Simulation summary

Ge₅Si (P31m), Al dopant on a Si site, substitution level 1/6 by r2SCAN meta-GGA -> lattice parameter a 6.880 Å, c 6.557 Å, average distance from the dopant site to its 4 nearest neighbors 2.451 Å, relative variation of the volume per atom 0.590 %
(10-10)-oriented RuMgAs surface (P-62m), film 17.3 angstroms in thickness by HSE06 hybrid DFT -> electron work function 4.1 eV
Y₂C electride by r2SCAN+SOC (remark: doubtful: the average over energy may be far from the value at the Fermi level itself, and can even change the other way) -> density of states N(E) averaged over approximately EF ± 0.2 eV 0.771 states/eV per atom
Al₉MoWTi (Fmm2), neutral missing Al atom (next to 8 Al, 2 Mo and 2 W), 36-atom host supercell, chemical potentials taken from the elemental phases by PET-MAD-S 1.6 (machine-learned potential) -> formation energy 1.5 eV
V2AlC MAX phase (P63/mmc), Si substituting for V, 1 in 16 by r2SCAN meta-GGA -> lattice parameter a 2.881 Å, c 13.14 Å, average distance from the dopant site to its 3 nearest neighbors 1.956 Å, relative variation of the volume per atom -0.090 %
MgScAu2, (110) film, about 9 Å thick by r2SCAN meta-GGA -> electron work function 3.8 eV
(100)-oriented TiK₂F₅ surface (Immm), film 9.9 angstroms in thickness by DFT (PBEsol) -> ionization energy 1.8 eV
Ga₂ZnAuCa (Imm2), neutral Ca on the Ga site (4-fold site), 25-atom host supercell, chemical potentials taken from the elemental phases by HSE06 hybrid DFT (remark: doubtful: it includes the strain energy of another functional's geometry) -> formation energy 1.1 eV
(001)-oriented Pt₂Fe surface (I4/mmm), film 5.7 angstroms in thickness by LDA+SOC -> density of states N(E) averaged over approximately EF ± 0.2 eV 1.105 states/eV per atom, maximum local spin moment 2.794 Bohr magnetons, maximum absolute site-resolved orbital moment m_orb 0.057 Bohr magnetons
In₃CoY₈ (P6₃mc), neutral interstitial O atom, 24-atom host supercell, chemical potentials taken from the elemental phases by r2SCAN meta-GGA -> formation energy -4.4 eV
SrSeO₄ (P2₁/c), Sc dopant on a Sr site, substitution level 1/4 by PBEsol+SOC -> net μ_spin per cell 1 Bohr magnetons, maximum local spin moment 0.282 Bohr magnetons, maximum absolute site-resolved orbital moment m_orb 0.001 Bohr magnetons
Ca2Ni3CuSi2 (P3m1), (11-20) surface, 7.9 Å film by HSE12s (remark: doubtful) -> density of states N(E) averaged over approximately EF ± 0.2 eV 0.491 states/eV per atom
Sc₃MgN (P1), S dopant on a N site (site 2 of 2), substitution level 1/6 by r2SCAN meta-GGA -> substitution energy E_sub 0.6 eV
Sn₂AgAs₃ (Cc) by DFT (PBEsol) -> calculated energy gap between occupied and unoccupied states 0.000 eV
BiLa₆Sb₃Te₂ (P-1), K dopant on a La site (next to 1 Bi, 3 Sb and 2 Te), substitution level 1/18 by MACE-MPA-0 (machine-learned potential) -> substitution energy E_sub 1.6 eV
(010)-oriented CuLaSrSe₃ surface (P2₁/m), film 10.3 angstroms in thickness by HISS+SOC -> calculated smallest direct gap 2.330 eV
Cu₂ScYTe₄ (P2/m), La dopant on an Y site, substitution level 1/4 by optPBE-vdW -> calculated widest band gap in the vicinity of the Fermi level 0.291 eV, calculated energy gap between occupied and unoccupied states 0.291 eV
ordered PtS₀.₅SeTe₀.₅ (P2₁), two-dimensional crystal, thickness of 3 layers by HSE06 hybrid DFT -> CBM effective mass 0.71 mₑ
ordered MgMo₀.₅W₀.₅N₂ (C2/m) by OFR2 (remark: doubtful: it includes the strain energy of another functional's geometry) -> alloy formation enthalpy from the P63/mmc parent compounds MgMoN₂ and MgWN₂ -3.095 meV per atom
In₇P₅Sb₂ (R3m), neutral missing P atom (site 4 of 5), 42-atom host supercell, chemical potentials taken from the elemental phases by N12 (remark: doubtful: it includes the strain energy of another functional's geometry) -> formation energy 2.5 eV
NbOBrI₂ (C2/m), neutral Nb on the I site (1-fold site), 30-atom supercell by HSE06 hybrid DFT (remark: doubtful) -> calculated widest band gap in the vicinity of the Fermi level 0.978 eV
ordered Sn₀.₄Ge₀.₆Se₀.₄Te₀.₆ (R3m) by HSE06 hybrid DFT -> calculated smallest direct gap 0.716 eV
ordered Sr₀.₇₅Ca₀.₂₅HfSb₂ (R-3m) by r2SCAN meta-GGA -> density of states N(E) averaged over approximately EF ± 0.4 eV 0.189 states/eV per atom, alloy formation enthalpy from the R-3m parent compounds CaHfSb₂ and SrHfSb₂ 4.279 meV per atom
(100)-oriented Zn₂AgLa surface (Pnma), film 10.5 angstroms in thickness by r2SCAN meta-GGA -> electron work function 3.2 eV
K₂TeI₄ (I4/mmm) by DFT (PBEsol) -> calculated widest band gap in the vicinity of the Fermi level 1.348 eV, calculated energy gap between occupied and unoccupied states 1.348 eV
Al₂B₄As₃PSb₂ (Cm) by PET-OMAD-S (machine-learned potential) -> Hill-averaged shear modulus GH 56.84 GPa, Young's modulus (Voigt–Reuss–Hill average) 141.8 GPa, largest normal-mode wavenumber at the simulation cell's Brillouin-zone center 677.6 cm^-1, alloy formation enthalpy from the P3m1 parent compounds AlB₂P₂Sb and AlB₂As₂Sb -21.93 meV per atom, Hill-averaged Poisson ratio 0.247, Vickers hardness (empirical model) 8.583 GPa
In₅Hf₂Lu (Cmmm) by HSE12+SOC -> calculated bandgap 0.0 eV
TiSi (Cmcm), (010) surface, 18.6 Å film by vdW-DF2 -> electron work function 3.9 eV
WGe₂, (101) slab, thickness of about 12 Å, with substitution of the outermost Ge by Si by HSE06 hybrid DFT -> calculated bandgap 0.0 eV
InCuPd₂Sc₄ (R-3m) by HSE12 -> calculated bandgap 0.0 eV
ordered In₀.₆Ga₀.₄As₀.₆P₀.₂Sb₀.₂ (Cm) by DFT (PBEsol) -> heat of formation -0.2 eV/atom
(0001)-oriented Al₂ScSi₂ surface (P-3m1), film 18.5 angstroms in thickness by HSE06 hybrid DFT -> electron work function 4.1 eV